Computed values

r²SCAN gives hexagonal Na2Ti4Nb5N11 (No. 187) a bulk elastic modulus of 225 GPa.

r2SCAN+rVV10 predicts that trigonal Al13AsP10Se3 (No. 143) has a bulk elastic modulus of 75 GPa.

r²SCAN predicts that BaSr2AlO4F (I4/mcm) has a bulk elastic modulus of 100 GPa.

r²SCAN predicts that VNiPt2 (Pmmn) has a bulk elastic modulus of 263 GPa.

GGA-PBEsol gives ScPd2 (P6222) a bulk elastic modulus of 148 GPa.

r²SCAN predicts that tetragonal V9Mn8Fe2 (No. 139) has a bulk elastic modulus of 98 GPa.

r2SCAN+rVV10 predicts that monoclinic Li2GeSe3 (No. 14) has a bulk elastic modulus of 25 GPa.

r²SCAN gives tetragonal Hf2Ru4SnSi (No. 123) a bulk elastic modulus of 231 GPa.

r2SCAN+rVV10 predicts that tetragonal NaCu3S2 (No. 122) has a bulk elastic modulus of 41 GPa.

r2SCAN+rVV10 predicts that K2MoTeF12 (P1) has a bulk elastic modulus of 23 GPa.

r²SCAN predicts that hexagonal Th2Fe2I (No. 194) has a bulk elastic modulus of 58 GPa.

GGA-PBEsol predicts that Mg3Ag8Be (Amm2) has a bulk elastic modulus of 94 GPa.

r2SCAN+rVV10 predicts that NaThIr3Si3 (P4/nmm) has a bulk elastic modulus of 112 GPa.

r2SCAN+U gives monoclinic KMn2FeO6 (No. 12) a bulk elastic modulus of 66 GPa.

r²SCAN gives monoclinic La2TiRuO6 (No. 14) a bulk elastic modulus of 190 GPa.

r²SCAN predicts that tetragonal Nb4WSi3 (No. 140) has a bulk elastic modulus of 220 GPa.

r²SCAN predicts that orthorhombic La2Ni3Ge5 (No. 72) has a bulk elastic modulus of 110 GPa.

r²SCAN gives orthorhombic TaWSi3P (No. 38) a bulk elastic modulus of 206 GPa.

r²SCAN gives monoclinic Pb3UO6 (No. 15) a bulk elastic modulus of 43 GPa.

r²SCAN predicts that trigonal Ti6Hg2O3 (No. 164) has a bulk elastic modulus of 153 GPa.

r2SCAN+rVV10 predicts that tetragonal Be2SiC2 (No. 137) has a bulk elastic modulus of 201 GPa.

r2SCAN+rVV10 predicts that tetragonal PbCdBr4 (No. 88) has a bulk elastic modulus of 34 GPa.

GGA-PBEsol gives Li6BaCd2O6 (R-3) a bulk elastic modulus of 88 GPa.

r2SCAN+rVV10 predicts that rhombohedral ZnIn2S4 has a bulk elastic modulus of 52 GPa.

r²SCAN gives rhombohedral Ti3Pd2C2 (No. 166) a bulk elastic modulus of 186 GPa.

GGA-PBEsol predicts that rhombohedral CaPb2Bi2 (No. 166) has a bulk elastic modulus of 34 GPa.

r2SCAN+rVV10 predicts that CaGa2Sb2 (R-3m) has a bulk elastic modulus of 50 GPa.

r²SCAN gives cubic Pb2OsO6 (No. 225) a bulk elastic modulus of 78 GPa.

r²SCAN gives LaTcRuSi2 (I-4m2) a bulk elastic modulus of 113 GPa.

r²SCAN gives tetragonal TiTaC2 (No. 141) a bulk elastic modulus of 303 GPa.

r²SCAN predicts that orthorhombic Mg2Zr6N9 (No. 36) has a bulk elastic modulus of 211 GPa.

r²SCAN gives tetragonal Co6AlSi (No. 123) a bulk elastic modulus of 208 GPa.